r2SCAN+rVV10 gives Im-3m Nb(110) on P42/mnm MgF2(110) a minimum interfacial distance of 2.16 angstrom and an interface dipole potential of 0.545 eV.
r2SCAN+rVV10 gives Cu (100)/Ba<sub>3</sub>Nb<sub>2</sub>O<sub>8</sub> (01-12), lattice match 3 a minimum interfacial distance of 2.00 angstrom and an interface dipole potential of 1.93 eV.
HSE06+SOC gives a Ga<sub>0.25</sub>Al<sub>0.75</sub>N/Ga<sub>0.1875</sub>Al<sub>0.8125</sub>N heterostructure, strained to GaN (0001) a conduction band offset E<sub>c</sub>(Ga0.1875Al0.8125N) − E<sub>c</sub>(Ga0.25Al0.75N) of 0.100 eV, a computed band gap of Ga0.25Al0.75N of 4.54 eV and a computed band gap of Ga0.1875Al0.8125N of 4.67 eV.
r2SCAN+rVV10 gives BaGeO<sub>3</sub> (001)/ZrSe<sub>3</sub> (001) a work of separation of 0.316 J m⁻², a minimum interfacial distance of 2.97 angstrom and an interface dipole potential of -0.125 eV.